Simulation summary

Within DFT-LDA, Rb2Ga2SiGe (space group P-6m2) (+3% biaxial strain in the (0001) plane, other dimensions held) (remark: without LO-TO splitting) is found to have a top optical phonon of 311 cm-1.